DFT results

With r²SCAN, we obtain for tetragonal W4Mo (I4/m) a total magnetic moment per atom of 0.00 μB per atom.

With r2SCAN+rVV10, we obtain for tetragonal Y2NiBi4 (P-4m2) a total magnetic moment per atom of 0.00 μB per atom.

Calculations on BaPdIn2Si (I4mm) with r²SCAN yield a total magnetic moment per atom of 0.00 μB per atom.

Calculations on orthorhombic TaRhP (Pnma) with r2SCAN+rVV10 yield a total magnetic moment per atom of 0.00 μB per atom.

Calculations on triclinic Sr24Hf5VO36 (P-1) with r2SCAN0 (remark: the magnetic order is undecided) yield a total magnetic moment per atom of 0.02 μB per atom.

With r2SCANh, we obtain for triclinic Ag8Cd15Ga8SnS32 (P1) a total magnetic moment per atom of 0.00 μB per atom.

With r2SCANh, we obtain for monoclinic Ag4Ir3Nb(SO4)8 (C2/m) (remark: the magnetic order is undecided) a total magnetic moment per atom of 0.04 μB per atom.

With r²SCAN, we obtain for Nb10Ge6B (P-31m) a total magnetic moment per atom of 0.00 μB per atom.

Calculations on CuGaO2 (Pna21) with r2SCAN+rVV10 yield a total magnetic moment per atom of 0.00 μB per atom.

With r2SCAN+rVV10, we obtain for hexagonal Sc10Bi3Te3 (P-62m) a total magnetic moment per atom of 0.00 μB per atom.

Calculations on orthorhombic LaScTe3 (Pnma) with HSE yield a total magnetic moment per atom of 0.00 μB per atom.

With revTPSS, we obtain for hexagonal Th6MnTl2 (P-62m) a total magnetic moment per atom of 0.00 μB per atom.

With HSEsol, we obtain for monoclinic BiO2 (C2/c) a total magnetic moment per atom of 0.00 μB per atom.

With r2SCAN+rVV10, we obtain for hexagonal SrGaGe (P6_3/mmc) a total magnetic moment per atom of 0.00 μB per atom.

Calculations on Co2RuSn (Fm-3m) with r²SCAN yield a total magnetic moment per atom of 1.27 μB per atom.

With PBE0, we obtain for tetragonal Ba7Sr(O2)8 (I-42m) a total magnetic moment per atom of 0.00 μB per atom.